Calculated properties

Q: What does DFT (r2SCAN) give for Hf2MnGa [P4/mmm]?
A: The DOS at E_F is 0.19 per eV per atom.

Q: What does DFT (r2SCAN) give for tetragonal Ba₅MgIn₄ [P4/mmm]?
A: The unscreened plasma frequency is 3.45 eV, the root-mean-square Fermi velocity is 4.92 ×10⁵ m/s, the ρλ is 22.1 ×10⁻¹⁶ Ω m², the smallest principal plasma frequency is 2.22 eV, the plasma frequency along the direction where it is highest is 3.93 eV and the resistivity scaling figure of merit ρλ for the best axis is 17.5 ×10⁻¹⁶ Ω m².

Task: estimate the DFT (r2SCAN) result for Hf2SnN [R3m].
Answer: reflectance at 450 nm 49 %, reflectance at 550 nm 52 %, reflectance at 633 nm 52 % and reflectance at 650 nm 52 %

Task: estimate the DFT (r2SCAN) result for rhombohedral ScZr₃Zn₈ [R3m].
Answer: modulus of rigidity (G) 68.4 GPa, E 169 GPa, Poisson coefficient 0.24, ρ_calc 7.03 g/cm³, inverse volume compressibility 107 GPa and A^U 0.01

Q: What does DFT (r2SCAN) give for monoclinic CsErP₂O₇ [P2₁/c]?
A: The EFG tensor eigenvalue V_zz for Cs is -6.61 ×10²¹ V/m², the Cs quadrupolar asymmetry parameter η_Q is 0.47, the unsigned quadrupole coupling constant (QCC) of Cs is 0.549 MHz and the highest nuclear quadrupole resonance frequency of cesium is 0.115 MHz.

Task: estimate the r2SCAN+U result for monoclinic Co₂FeF₆ [C2/m].
Answer: rate of change of the band gap with pressure -30.5 meV/GPa, computed volume deformation potential of the band gap a_V 2.92 eV, d ln M/d ln V 0.05 and inverse volume compressibility 95.7 GPa

Task: estimate the r2SCAN+rVV10 result for LiBaLaCl6 [P-31c].
Answer: EFG tensor eigenvalue V_zz for Li -0.021 ×10²¹ V/m², Li quadrupolar asymmetry parameter η_Q 0.00, unsigned quadrupole coupling constant (QCC) of Li 0.020 MHz, highest nuclear quadrupole resonance frequency of lithium 0.010 MHz, EFG tensor eigenvalue V_zz for Ba -0.59 ×10²¹ V/m² and Ba quadrupolar asymmetry parameter η_Q 0.00

Q: What does r2SCAN+rVV10 give for monoclinic ZrSbS₄ [C2/m]?
A: The nearest-neighbour bond length d(Zr–S) is 2.57 Å and the nearest-neighbour bond length d(Sb–S) is 2.60 Å.